Simulation summary

| formula | symmetry | theory | result |
|---|---|---|---|
| Ti₂Lu₂O₅Se₂ | I4/mmm, No. 139 | r²SCAN | elastic constant (C11) 240 GPa; elastic constant (C12) 62.7 GPa; elastic constant (C13) 48.7 GPa; elastic constant (C33) 36.6 GPa; elastic constant (C44) 45.8 GPa; elastic constant (C66) 103 GPa |
| In₁₃Pd₆Yb₂ | C2/m, No. 12 | r²SCAN | reflectance (450 nm) 64 %; reflectance (550 nm) 66 %; reflectance (633 nm) 66 %; reflectance (650 nm) 67 % |